Formula	Space group	System	Theory	Remark	Result
the reaction Rh(acac)(CO)2* → Rh(acac)(CO)* + CO* on Rh(211) precovered with 1.7 acac per nm²	-	1.78 nm² cell, acac: acetylacetonate	RPBE//rev-vdW-DF2	any barrier to entering the layer is left out	Ea,app (from the gas-phase reactant) 0.36 eV
m-O2Zr	-	pair made of a chlorine atom occupying an oxygen lattice site and a lanthanum atom occupying a zirconium lattice site, charge +1, spin 1/2, on the O site with 3 Zr at a mean 2.09 Å, about C1 symmetry, nucleus: O with 3 Zr at 2.22 to 2.32 Å and 1 Cl at 2.35 Å, with the most spin	r2SCAN on HSE06 geometries	this charge is never the stable one; in a test radical the isotropic part was over 25% off the all-electron value	¹⁷O A_iso -91.4 MHz; anisotropic part b of the ¹⁷O hyperfine interaction (A∥ = a_iso + 2b) -109 MHz
a-InZnO (In:Zn = 1:2)	-	O atom (bonded to 2 In and 2 Zn; to 1 In and 3 Zn without the defect; 2.56 Å from the defect) at interstitial H (charge +1; as a hydroxyl; nearest metals Zn at 2.3 Å, Zn at 2.4 Å, Zn at 2.5 Å, In at 2.6 Å and Zn at 2.7 Å)	LAK on r2SCAN geometries	such values missed their lab check; a learned potential made the glass; includes a lasting rearrangement of the glass; the sign means little, as η is near 1	¹⁷O quadrupolar coupling constant C_Q 0.97 MHz
the transition state for diffusion of N into the Si-terminated C49-TiSi2(021) surface	-	axes a < c < b, the most weakly bound atom of an adsorbed layer of 4.9 N atoms/nm² (4 per cell), with the others left on the surface, between its most stable site up to 2.37 Å deep and that 2.37 to 4.73 Å deep	rev-vdW-DF2	the real surface would probably be partly covered by its own adatoms	signed vertical distance of N above the clean slab's top atoms -1.46 Å; shortest N–Si distance 1.80 Å; shortest N–Ti distance 2.07 Å; distance between N and its nearest N neighbour in the adsorbed layer 2.61 Å; net Bader charge of N -2.08 e
fluorinated w-ZnO(10-10), 11.9 F nm⁻²	-	S atom (bonded to H and C, and to Zn of the surface) of intact adsorbed EtSH, adsorbed at a surface density of 0.75 × 10¹⁴ per cm²	HSE06 ΔSCF on r2SCAN+rVV10 geometries	not checked against measurements; the surface is metastable, as it has a lower form; a bond of the surface opens	binding-energy shift ΔEb of the S 2p3/2 photoelectron peak from that of S bound to H and C in gas-phase EtSH 1.81 eV
amorphous Ir45Ta30N25 (a-Ir45Ta30N25)	-	generated by melt quenching	r2SCAN on PBEsol geometries	a learned potential made the glass	rough relative contribution of iridium to the PDOS at the Fermi level 70 %; rough relative contribution of tantalum to the PDOS at the Fermi level 26 %; rough relative contribution of nitrogen to the PDOS at the Fermi level 4 %
unpassivated θ-TaN(0001), Ta-terminated	-	ordered monolayer of the thiol C18H38S (R-SH → RS* + ½ H2, R = octadecyl), areal density 3.84 nm⁻², 2-molecule supercell	rev-vdW-DF2	not checked against measurements; the uncoated surface has a lower, rebuilt form	monolayer formation energy per molecule from the uncoated substrate and the vapor (negative values favorable) -4.45 eV; monolayer formation energy per unit area from the uncoated surface and the gas (negative if favourable) -17.1 eV/nm²
unsupported MgO(100) film (NaCl structure, Fm-3m, 7 cation layers)	-	unpassivated slab, 3×3 in-plane supercell, 1 Sr in place of Mg per 79 Å², dopants in the second cation plane	one-shot HSE06 on r2SCAN+rVV10 orbitals and geometries	the same calculation in r2SCAN+rVV10 missed its lab check	E_seg relative to the middle of the film (negative means favorable) -0.122 eV per Sr
amorphous oxide with a metal composition of In:Ga:Zn = 2:1:3	-	O atom (bonded to 1 In and 3 Zn; to 4 Zn without the defect; 3.55 Å from the defect) at an O vacancy (charge +2; the missing O was bonded to 1 Ga and 2 Zn; nearest metals Zn at 2.0 Å, Ga at 2.4 Å, Zn at 2.7 Å, Zn at 2.8 Å and Ga at 3.3 Å)	HSE06 on r2SCAN geometries	such values missed their lab check; a learned potential made the glass; includes a lasting rearrangement of the glass	¹⁷O quadrupolar coupling constant C_Q 3.30 MHz
gas-phase transition state for the protolysis SiH3N(CH3)2 + CH3SH → SiH2(N(CH3)2)(SCH3) + H2	-	S = 0 pathway	ωB97X-D3(BJ)	-	imag. freq. (abs. value) 1024 cm⁻¹; silicon–hydrogen interatomic distance for the additional bond joining the reactants 1.83 Å; Mayer bond order (MBO) of the additional Si–H bond linking the reactants 0.19; sum of Hirshfeld charges on the atoms of the first reactant 0.10 e
β polymorph of Ga2O3 (C2/m) with 6.3×10²⁰ phosphorus atoms per cm³ in place of 1.67% of its gallium atoms	-	periodic neutral impurity centers of C1h symmetry, 4 O in the first coordination shell, pristine r2SCAN lattice vectors, non-SOC calculation	LAK on r2SCAN geometries	the same calculation in HSE06 missed its lab check	computed bandgap shift upon doping, measured between the host-like band edges -0.047 eV
subsurface interstitial F under the Ni-terminated δ-Ni2Si(100) surface	-	axes b < a < c, 1.9 F atoms/nm², most stable site 2.15 to 4.3 Å deep	RPBE on rescaled rev-vdW-DF2 geometries	the same calculation in rev-vdW-DF2 missed its lab check on pure metals; metastable, as a structure with a displaced host atom lies lower	relative energy vs. surface F 4.34 eV
monoclinic HfO2	-	pair made of a tin atom occupying a hafnium lattice site and a titanium atom occupying a hafnium lattice site, charge 0, atom: Sn with 7 O at 2.02 to 2.44 Å, part of the defect	r²SCAN	-	Sn Bader charge q (ground state) 2.56 e
Zn2SnO4 (P4122) with Mo on 12.5% of the Sn sites (1.5×10²¹ cm⁻³)	-	periodic array of neutral dopants, at the undoped r2SCAN lattice, no spin-orbit coupling	LAK on r2SCAN geometries	not checked against measurements	net magnetic moment per dopant 2 μ_B; local magnetic moment of Mo 1.71 μ_B; spin magnetic moment on the atoms coordinating Mo 0.09 μ_B
diamond cubic Si	#227	zinc on a lattice site, total magnetization (μB): 1 for q = -1, 0 for q = -2	r²SCAN	this level is far from its measurements; such barriers missed their lab check, and real ones can be far lower	classical barrier for electron capture at charge state -1 (configuration-coordinate diagram) 0.13 eV
2H-AlN	-	carbon atom occupying an aluminum lattice site, total magnetization (μB): 1 for q = 0, 0 for q = -1	HSE06	from an extrapolated curve; such barriers missed their lab check, and real ones can be far lower	classical thermal barrier for hole capture from the 1D configuration-coordinate model, starting charge state -1 1.07 eV
HfO4Si	#141	pair made of a phosphorus atom occupying a silicon lattice site and a titanium atom occupying a hafnium lattice site, charge -2, spin 1/2, about C1 symmetry, nucleus: O with 1 P at 1.57 Å, 1 Hf at 2.10 Å and 1 Ti at 2.55 Å, 2.55 Å from the atom with the most spin	HSE06	-	¹⁷O A-tensor eigenvalue of smallest magnitude -4.94 MHz; principal component of A(¹⁷O) with the second-largest magnitude -5.09 MHz; ¹⁷O A-tensor eigenvalue of largest magnitude -7.28 MHz; core spin-polarisation contribution to A_iso(¹⁷O) 0.01 MHz
gaseous Ni(SiH3)(dmap)	-	dmap: 1-dimethylamino-2-propoxide	ωB97M-V//ωB97X-D3(BJ)	the singlet is spin-contaminated, so the true gap may be twice this	ΔEST (singlet minus triplet) 33.6 kJ/mol
H/Al3Ti(110) with Al termination, H present as an atomic layer	-	H coverage of 10.0 atoms/nm²	RPBE on rescaled rev-vdW-DF2 geometries	the same calculation in rev-vdW-DF2 missed its lab check on pure metals	mean E_ads(H) per atom, ref. ½ H2(g), exothermic < 0 0.04 eV
Ti_Si in the vicinity of the SiO2/Si3N4 heterointerface	-	a-SiO2 side, 1.1 Å from interface 2, local coordination 1 N + 3 O	HSE06	one site in one model; this method missed its lab check	trap energy ET − EV for the 0/-1 transition, with respect to the a-Si3N4 valence band 2.79 eV; trap depth below the conduction band of amorphous Si3N4, 0/-1 transition 1.65 eV; trap energy ET − EV for the 0/-1 transition, with respect to the a-SiO2 valence band 5.13 eV; trap depth below the conduction band of amorphous SiO2, 0/-1 transition 2.34 eV
cluster of 5 Re atoms on Cu(111)	-	most stable three-dimensional or standing geometry	r2SCAN+rVV10	-	shortest intracluster Re–Re distance 2.40 Å; distance to the nearest surface Cu atom 2.53 Å; total Bader charge of the cluster 0.54 e; cluster net spin magnetic moment from Hirshfeld analysis 0.0 μ_B; energy to detach the cluster from the support with its shape held frozen (positive if bound) 10.64 eV
a-InGaO (In:Ga = 1:2)	-	Ga atom (bonded to 5 O; to 4 O without the defect; 2.51 Å from the defect) at interstitial H (charge -1; as a hydroxyl; nearest metals Ga at 2.3 Å, Ga at 2.5 Å, In at 2.5 Å, Ga at 2.9 Å and In at 3.0 Å)	r²SCAN	not checked against measurements; a learned potential made the glass; metals trap two of the electrons, and in HSE06 such forms are almost never as stable as charge +1; includes a lasting rearrangement of the glass; without the cell's charged background, about 0.2 eV higher per unit of positive charge; with the core hole its sign may differ	initial-state Ga 1s core-level binding energy shift relative to the Ga average in the defect-free film -0.07 eV; Ga 1s binding energy shift without final-state effects, relative to the same atom in the absence of the defect 0.19 eV
O vacancy near the Al2O3/4H-SiC(0001) interface	-	2.9 Å into the amorphous Al2O3 from interface 1, the Si face, (0001), of 4H-SiC against Al2O3, total charge +1, reaction: H in the O vacancy → the vacancy + H on a nearby anion	HISS	one path at one site in one model; not checked against measurements	ETS − EIS 2.46 eV; Ea,rev 1.26 eV; reaction energy (negative = exothermic) 1.20 eV
aqueous oxidation of the Si-Si bond of Si(NH2)3-SiH3 (a cluster model of silicon-rich nitride) by H2O2	-	stepwise oxidation mechanism, 3 additional explicit waters, etchant concentration 1 mol/L	PBE0-D3(BJ)/SMD//B3LYP-D4	this method missed its lab check; the change with temperature is unreliable	common logarithm of the transition-state theory (TST) rate per bond per second in 1 molar etchant at 80 °C 4.3
Al2MgO4 spinel	#227	lithium atom occupying an aluminum lattice site, chemical potentials referenced to the elemental phases	rev-vdW-DF2 with HSE06 band edges	not checked against measurements	formation energy with the Fermi level at midgap 4.35 eV; defect charge state q (EF at midgap) -2 e
bare Mo(110)	-	surface Mo atom (bonded to 10 Mo, and to O of the adsorbate; 0.2 Å above the adsorbate-free surface's top heavy atom) beside intact adsorbed Hf(MeCp)2Me(OMe), coverage 0.65 per nm²	r2SCAN+rVV10	partly dissociated, with a bond stretched by over 18%; at best metastable, as a reacted form is lower	shortest Mo-Mo bond distance 2.71 Å; maximum Mo–Mo bond length 3.20 Å; distance from surface Mo to the bonded O atom of the adsorbate 2.16 Å
ZnTe:As (F-43m, N_As = 5.6×10²⁰ cm⁻³, 3.12% of Te sites)	-	periodic dopant array, charge state q = 0, cell fixed to the undoped r2SCAN+rVV10 lattice, no SOC	LAK on r2SCAN geometries	not checked against measurements	distance of the Fermi level below the top of the valence band when as many holes are added to the undoped host's rigid bands 0.161 eV; Fermi-level density of states N(EF) for the same number of holes in rigid host bands 5.2e+21 per eV per cm³
Sb2Te3	-	recoiling Te atom, tetradymite structure, bonded to 6 Sb, 140-atom cell at 0 K, at r2SCAN+rVV10's lattice, kicked about 3° off [0001], 48° from pointing at a bonded neighbour, on a line that passes 2.4 Å from the Sb atom 2.1 Å ahead	r2SCAN molecular dynamics	not checked against measurements; from the kinematics of one head-on collision with a free atom	kinematic threshold energy Eth of incident Xe ions for any lasting lattice damage 10.4 eV; threshold electron energy for any lasting knock-on damage 427 keV
TiSi	Pnma	dissolved Pd, rich limits set by the pure elements or spontaneous vacancies, ignoring other compounds	optB86b-vdW on r2SCAN geometries	the same calculation in r2SCAN missed its lab check	activation energy for Ti-vacancy-mediated diffusion at equilibrium under Ti-rich conditions, referenced to the most stable site 8.27 eV; equilibrium activation energy Q for diffusion via Ti vacancies in the Si-rich limit, measured from its lowest-energy site 4.47 eV
WOF4* → WOF3* + F* on Cl-precovered, Si-terminated tetragonal WSi2(112) (6.4 Cl/nm²)	-	in-plane cell area 1.24 nm²	harmonic transition-state theory on rev-vdW-DF2	this method missed its lab check on clean surfaces' barriers; the surface itself rearranges; the layer has a lower arrangement that the search missed; may include a further rebuilding of the surface; may be too fast, as any rise to the separated fragments isn't counted	log10 kf(200 °C) in s⁻¹ 4.3; log10 kf(300 °C) in s⁻¹ 5.6; log10 kf(400 °C) in s⁻¹ 6.6
NiSi2	#225	gold atom occupying a nickel lattice site, chemical-potential range limited by precipitation of the pure elements or by vacancies forming spontaneously, without other compounds as competing phases	PBEsol on r2SCAN geometries	not checked against measurements	Au impurity formation energy in the Ni-rich limit, referenced to bulk Au 2.58 eV; Au impurity formation energy in the Si-rich limit, referenced to bulk Au 1.22 eV
barium-doped HfO2 in the polar Pca2_1 phase, Ba on 6.25% of cation sites with compensating V_O on 3.12% of O sites	-	coherent with the (111) plane of the polar phase at 0% biaxial strain, in its own most stable orientation, one SQS supercell (Hf30Ba2O62)	HSE06 on r2SCAN+rVV10 geometries	not checked against measurements	energy above the polar Pca2_1 film 0.0 meV per formula unit